{"formula": "MoTe2", "case": "2D form, εyy = +4.5%, other strain components zero, y in-plane and ⊥ shortest lattice vector", "xc": "PBEsol", "ionization potential (IP) [eV]": 4.99}